First-principles data

Within GFN1-xTB (tight binding), In2GaN3 (Cc) is found to have an E − E(Imm2 ordering) of -2.321 meV per atom.

Within RPBE, PbCd2S3 (Cc) (Cc order) is found to have an E − E(Imm2 ordering) of 0.040 meV per atom.

Within r2SCAN, Ga3P2As (Cc) (remark: doubtful: it includes the strain energy of another functional's geometry) is found to have an E − E(Imm2 ordering) of -0.385 meV per atom.

Within PET-MAD-S 1.6 (machine-learned potential), CdZn2Se3 (Cc) is found to have an E − E(Imm2 ordering) of -0.066 meV per atom.